crystal, symmetry, case, theory, remark, result
polar orthorhombic HfO2, Pca2_1, "defect pair of a silicon-for-hafnium substitution and a silicon-for-hafnium substitution (SiHf–SiHf), charge -1, spin 1/2, about C1 symmetry, nucleus: Si with 3 O at 1.65 to 1.69 Å, part of the defect and with the most spin", PBEsol on HSE06 geometries, this charge is never the stable one; the electron may be partly the host's own, net spin within the atom's Voronoi cell 0.572 electrons
"hydroxylated α-Al2O3(0001), with 15.3 bridging OH per nm²", -, "Ti atom (bonded to 4 O, and to O of the surface) of intact adsorbed Ti(OMe)4, coverage 0.73 per nm²", r²SCAN ΔSCF on r²SCAN+rVV10 geometries, "not checked against measurements; less sure, as electrons probably drifted into a level that the hole pulls down; less sure for a transition metal in a compound", core-level Ti 2p3/2 binding-energy shift (relative to Ti bonded to 4 O in gaseous Ti(OMe)4) -0.55 eV; final-state (screening) part of the Ti 2p3/2 shift (relative to Ti bonded to 4 O in gaseous Ti(OMe)4) -1.10 eV
"HF2⁻ cleavage of Si-C in Si(OH)3-CH2F(aq), a cluster model of a low-κ film as made or after plasma", -, "explicit solvation by 3 further H2O, 1 mol dm⁻³ etchant, by an associative mechanism", ωB97M-V/SMD//B3LYP-D4, this method missed its lab check, G(reactant complex) − G(separated reactants) at 25 °C 7.9 kJ mol⁻¹; G(TS1) − G(separated reactants) for Si–F bond formation with H transfer at 25 °C 35.6 kJ mol⁻¹; ΔG of the adduct intermediate with respect to the separate reactants at 25 °C 27.6 kJ mol⁻¹; Gibbs free energy change ΔG on going from the separated reactants to the second TS (Si–C scission and hydrogen transfer) at 25 °C 127.9 kJ mol⁻¹; ΔG of the product complex vs. separated reactants (25 °C) -111.4 kJ mol⁻¹
α-cristobalite SiO2(101) terminated by 4.9 non-geminal single silanol groups per nm², -, "reaction O-SbCl2* + Se(SiMe3)2 → O-SbCl(Se(SiMe3))* + SiMe3Cl (ligand swap with a co-reactant; following O-H* + SbCl3 → O-SbCl2* + HCl; the grafted Sb is bonded to one O of the surface), surface supercell of 1.63 nm²", r²SCAN+rVV10, not checked against measurements; a higher saddle may lie on the way, "activation barrier relative to the adsorbed state 1.18 eV; ETS relative to separated reactants 0.15 eV; activation energy of the reverse reaction starting from the adsorbed products 1.00 eV; overall activation energy, largest rise from any state to a later one, with desorption included 1.18 eV"
the reaction Rh(CH2CHCH2)3* → Rh(CH2CHCH2)2(CH2CHCH)* + H* on Rh(111) precovered with 1.9 CH2CHCH2 per nm², -, 1.57 nm² cell, optB88-vdW//rev-vdW-DF2, "the same calculation in rev-vdW-DF2 missed its lab check on clean surfaces' barriers; the barrier may be far too high, as the path may not begin at the reactant's lowest pose", transition-state energy relative to the adsorbed reactant 1.05 eV
the reaction chd* → cyclo[CH2CHCHCHCHCH]* + H* on Ru(0001) precovered with 1.3 PhEt per nm², -, "1.59 nm² cell, PhEt: ethylbenzene, chd: 1,3-cyclohexadiene", RPBE//rev-vdW-DF2, the top lies below the separated reactants or products, transition-state energy relative to the adsorbed reactant -0.21 eV
interstitial F in amorphous In-Ga-Zn oxide (In:Ga:Zn = 1:3:2), -, "at a site where it rests at charge -1 as a fluoride ion, with F bonded to Ga at 1.97 Å, Ga at 2.20 Å, Fermi level at the conduction band minimum, against ½F2", r2SCAN, a learned potential made the glass; not checked against measurements; one site in one model, formation energy in charge state -1 -3.13 eV
anatase TiO2 with 1 Al for Ti and 1 V for Ti in 16 formula units, -, "lowest arrangement found, stress-free, space group Pm, the ideal anatase cell's axes a ≤ b", r²SCAN+rVV10, "this method missed its lab check; the cell is polar, so this may be a frozen ferroelectric's response", polar soft-mode frequency ωSM along a 45 cm-1; b-axis soft-mode frequency 209 cm-1; c-axis soft-mode frequency 323 cm-1; proportion of the ionic dielectric response along a arising from the soft phonon 0.45; relative contribution of the soft mode to the lattice dielectric constant along b 0.18; proportion of the ionic dielectric response along c arising from the soft phonon 0.13
Al(N(CH3)2)3(ads) + ZrBr4(ads) → Al(N(CH3)2)3Br(ads) + ZrBr3(ads) on Al-terminated D0₂₃-ZrAl3(110), -, -, RPBE//rev-vdW-DF2, -, activation energy relative to the separately adsorbed reactants 1.20 eV
all-amorphous Al2O3-on-In3GaZn2O8 stack, -, Ga atom (bonded to 4 O at 1.85 to 1.92 Å; 2.8 Å from the defect's centre; 1.2 Å into the amorphous In3GaZn2O8 from the interface) at an O vacancy with added H (charge +1; 0.8 Å into the amorphous In3GaZn2O8 from the interface) in a stack, HSE06 ΔSCF, atoms' shifts narrowly missed their lab check; one small model of the interface, Ga 2p core-level shift relative to the same atom in the defect-free structure 0.44 eV
SnH3(CH3) + SiH4 → SnH4 + SiH3CH3 (gas-phase ligand exchange), -, -, ωB97X-D3(BJ), -, "d(Sn-C) for the reacting bond of reactant 1 2.13 Å; Mayer bond order of the first reactant's reacting tin–carbon bond 1.04; Hirshfeld charge of Sn in the first reactant 0.39 e; Si–H bond length (reacting bond, second reactant) 1.48 Å; MBO(Si–H) for the reacting bond in the second reactant 0.96; Hirshfeld charge at the Si center of the second reactant 0.29 e"
β-ZrF4(100) with one added ZrF4 unit, -, "reaction Zr* + 4 F* + 2 N2H4(g) → ZrF4(N2H4)2(g) at the added Zr atom (originally bonded to 6 F), 1.54 nm² cell", HSE06-D3(BJ)//r²SCAN+rVV10, not checked against measurements, "overall reaction energy, normalised to the number of atoms removed -0.42 eV"
"AlN (wurtzite, overall cation-site occupancy: Mg 12.5%, Zr 12.5%, dopants only in every other basal plane)", -, "no applied stress, Al36Mg6Zr6N48 supercell, polarization reversed uniformly by way of the layered hexagonal phase", PBEsol, the same calculation in r2SCAN+rVV10 missed its lab check; real films switch at far lower fields, "Ec,int from the path's maximum slope, forward direction 19.0 MV/cm; intrinsic Ec from the steepest slope of the path (backward) 19.0 MV/cm"
the gas-phase protolysis Si(CH3)3(N(CH3)2) + CH3CH2OH → Si(CH3)2(N(CH3)2)(OCH2CH3) + CH4, -, -, r²SCAN-D4//ωB97X-D3(BJ), the same calculation in ωB97M-V missed its lab check on activation energies, enthalpy barrier at 298 K with respect to the free reactants on the singlet potential energy surface 160.9 kJ mol⁻¹
Si on Al's site near the interface of amorphous Al2O3 on amorphous SiO2, -, "4.9 Å into the amorphous Al2O3 from interface 2, at a site bonded to 5 O", HSE06, one site in one model, "M_tot (spin) for charge state -1 0.00 μ_B; d(Si–O), shortest bond of the Si atom, q = -1 1.768 Å; Q(Si) from IAO analysis, charge state -1 0.97 e"
reactant complex of the gas-phase insertion MoHCp(CO)3 + SiH2 → Mo(SiH3)Cp(CO)3, -, spin-zero state, r²SCAN-D4//ωB97X-D3(BJ), not checked against measurements, enthalpy at 298 K with respect to the infinitely separated reactants -71.4 kJ mol⁻¹
TaN, P-6m2, "one I atom captured by the Ta monovacancy, I coordination: 6 N + 8 Ta, vacancy E_f included, I ref.: HI with H2 evolved, Ta ref.: pure element", RPBE on rescaled r²SCAN geometries, not checked against measurements, dissolution energy neglecting zero-point vibrations 8.70 eV; energy of dissolution (r2SCAN ZPVE included) 8.72 eV
amorphous In-Zn oxide (In:Zn = 1:5), -, "O atom (bonded to 4 Zn; 3.33 Å from the defect) at an O vacancy (charge +2; the missing O was bonded to 1 In and 3 Zn; nearest metals Zn at 2.2 Å, In at 2.3 Å, Zn at 2.3 Å, Zn at 2.5 Å and Zn at 3.3 Å)", LAK on r²SCAN geometries, such values missed their lab check; a learned potential made the glass, ¹⁷O quadrupolar coupling constant C_Q 0.55 MHz
"hydroxylated wurtzite ZnO(10-10), with 3.0 terminal OH, 3.0 bridging OH and 3.0 H2O per nm² of surface", -, "surface O atom (bonded to H and Zn, and to Mg of the adsorbate; accepting an H bond from O; 0.1 Å below the adsorbate-free surface's top heavy atom) beside the adsorbed product of the step O-H* + MgCp2 → O-Mg(C5H5)* + CpH, coverage 0.75 × 10¹⁴ cm⁻²", r²SCAN+rVV10, the product may have lower forms, d(O–H) 0.96 Å; d(O–Zn) 1.98 Å; length of the O-Mg bond to the adsorbed species 2.15 Å; hydrogen-bond distance to the H of the donor O–H group 1.75 Å
the reactant complex of the gas-phase protolysis Ga(CH3)3 + HN(CH3)2 → Ga(N(CH3)2)(CH3)2 + CH4, -, singlet, ωB97X-D3(BJ), -, H–C distance (bond formed in the reaction) 3.16 Å; hydrogen-carbon bond order from Mayer analysis for the bond that the reaction forms 0.00
low-density non-crystalline InGaZnO4 (mass density 5.24 g/cm³), -, "In atom (with a share of the trapped electrons; neighbours O at 2.10, 2.17, 2.20, 2.24 and 2.32 Å; nearest metal In at 2.86 Å; 1.98 Å from the defect) at an O vacancy with one H 2.6 Å away (charge -1; as H on metal; the missing O was bonded to 2 In and 2 Zn; the metals nearest to the vacant site are In at 1.6 Å, In at 2.0 Å, Zn at 2.2 Å, Zn at 2.3 Å and Ga at 3.4 Å)", r2SCAN, "not checked against measurements; a learned potential made the glass; metals trap two of the electrons, and in HSE06 such forms are almost never as stable as charge +1; without the cell's charged background, about 0.2 eV higher per unit of positive charge; with the core hole its sign may differ", "In 1s XPS binding energy shift (initial-state approximation) referenced to the mean of all In sites in the defect-free film -0.26 eV; In 1s BE shift (initial state only, same atom, defective minus pristine) 0.31 eV"
"TiN/Al0.67Sc0.33N/TiN stack in short circuit ((0001)-oriented wurtzite film, Ti-terminated (111) electrodes)", -, "8 ML (cation planes), minority cation in zigzag chains, rocksalt TiN strained in-plane to the film, sharp interfaces, single domain, interfacial metal layer of the top electrode replaced by Ta, P pointing toward the top interface", LDA on r²SCAN+rVV10 geometries, not checked against measurements; the electrode is strained by up to 5.6%, out-of-plane electric field in the film (negative when opposite to the polarization) 4.6 MV/cm
bare β-Si3N4(0001), -, "N atom (bonded to 2 C and Zr) of intact adsorbed Zr(NEtMe)4, coverage 0.67 per nm²", HSE06 ΔSCF on r²SCAN+rVV10 geometries, "its lab check passed, but had no case like this; the surface is metastable, as it has a lower form; partly dissociated, with a bond stretched by over 18%", "N 1s binding energy (referenced to the vacuum level of the adsorbate-free surface, calibrated to one measured line) 403.34 eV; N 1s BE shift from the substrate signal 0.68 eV"
(CH3)3CNH2 on Mo(110) with 2.9 preadsorbed (CH3)3CN per nm², -, A = 1.75 nm², rev-vdW-DF2, this method missed its lab check on clean surfaces; the clean surface's cell may differ in width, adsorption energy difference from the bare surface (positive if weaker) 0.93 eV